Simulation summary

| formula | symmetry | case | theory | surface energy σ [J/m²] |
|---|---|---|---|---|
| monoclinic Sn<sub>2</sub>Sb<sub>2</sub>SeTe<sub>4</sub> (0 1 0) surface | Cm, no. 8 | 9.1 Å film | DFT-PBEsol | 0.26 |